Simulation summary

We ran r2SCAN meta-GGA on a neutral C vacancy in Si4CGe3 (P-4m2) (64-atom cell, from the pure elements) and found that its formation enthalpy is 0.4 eV.

We ran optB86b-vdW on a neutral zirconium monovacancy (8-fold site) in Zr3SiO8 (I-42m, No. 121) (24-atom cell, chemical potentials of the pure elements) (remark: doubtful: it includes the strain energy of another functional's geometry) and found that its formation enthalpy is 17.6 eV.

We ran SCAN+rVV10 on a neutral boron interstitial in intermetallic Sr5Al5Sn (P-6m2, No. 187) (44-atom cell, chemical potentials of the pure elements) (remark: doubtful: it includes the strain energy of another functional's geometry) and found that its formation enthalpy is 1.7 eV.

We ran r2SCAN+rVV10 on a neutral niobium antisite on the molybdenum site in NbMoO4 (niobium molybdenum oxide) (I-4m2, No. 119) (30-atom cell, chemical potentials of the pure elements) and found that its formation enthalpy is -2.7 eV.

When a neutral copper monovacancy in Cu2MnGaSe4 (copper manganese gallium selenide) (I-42m, No. 121) (32-atom cell, chemical potentials of the pure elements) is calculated with r2SCAN meta-GGA (remark: doubtful: it includes the strain energy of another functional's geometry), the formation enthalpy is 0.9 eV.

When a neutral titanium antisite on the aluminum site (site 1 of 3) in intermetallic TiCu2Al3 (Pm, No. 6) (24-atom cell, chemical potentials of the pure elements) is calculated with MS-B86bl (remark: doubtful: it includes the strain energy of another functional's geometry), the formation enthalpy is 0.3 eV.

We ran r2SCAN+rVV10 on a neutral hafnium antisite on the iron site (site 2 of 3) in intermetallic ScHf2Fe9 (R-3m, No. 166) (36-atom cell, chemical potentials of the pure elements) (remark: doubtful: it includes the strain energy of another functional's geometry) and found that its formation enthalpy is 0.8 eV.

We ran SevenNet-l3i5 (machine-learned potential) on a neutral hafnium antisite on the zirconium site (site 1 of 2) in Zr2Hf2Se5Te3 (P3m1, No. 156) (36-atom cell, chemical potentials of the pure elements) (remark: doubtful: it includes the strain energy of another functional's geometry) and found that its formation enthalpy is 0.1 eV.

When a neutral Zr vacancy (next to 5 Te and 8 Zr) in Zr2Te (C2/m) (36-atom cell, Zr-rich) is calculated with DFT-LDA (remark: doubtful: it includes the strain energy of another functional's geometry), the formation enthalpy is 1.7 eV.

When a neutral Zn vacancy (12-fold site) in NiAg2Zn5 (I4/mmm) (32-atom cell, from the pure elements) is calculated with r2SCAN meta-GGA, the formation enthalpy is 0.1 eV.

We ran HSE06 hybrid DFT on a neutral indium monovacancy (next to 2 As, 1 P and 1 Sb) in In5P3AsSb (Cm, No. 8) (30-atom cell, chemical potentials of the pure elements) and found that its formation enthalpy is 2.7 eV.

We ran HSE06 hybrid DFT on a neutral chromium monovacancy in intermetallic CrGa4 (Im-3m, No. 229) (Ga-rich limit, 25-atom supercell) (remark: doubtful: it includes the strain energy of another functional's geometry) and found that its formation enthalpy is 3.1 eV.

When a neutral tin monovacancy in SiSn (Fmmm, No. 69) (Sn-rich limit, 32-atom supercell) is calculated with SevenNet-0 (machine-learned potential), the formation enthalpy is 0.7 eV.

We ran optB88-vdW on a neutral selenium monovacancy (site 3 of 3) in Zr2TiSe6 (zirconium titanium selenide) (P-3m1, No. 164) (36-atom cell, chemical potentials of the pure elements) (remark: doubtful: it includes the strain energy of another functional's geometry) and found that its formation enthalpy is 3.4 eV.

When a neutral magnesium monovacancy (site 3 of 3) in intermetallic Mg5HfAu6 (P-1, No. 2) (24-atom cell, chemical potentials of the pure elements) is calculated with r2SCAN+rVV10 (remark: doubtful: it includes the strain energy of another functional's geometry), the formation enthalpy is 1.9 eV.

We ran DFT (PBEsol) on a neutral Ge vacancy (site 3 of 5) in Ge15Si (Fmm2) (32-atom cell, Ge-rich) (remark: doubtful) and found that its formation enthalpy is 2.4 eV.